First-principles data

compound	symmetry	system	functional	surface energy per unit area [J/m²]
(001) BiZrSc surface	I4/mmm	-	r2SCAN+rVV10	0.88
(112̄1) Ga₆Ni₄Nd surface	P6̄m2	NM calculation	DFT-r2SCAN	1.41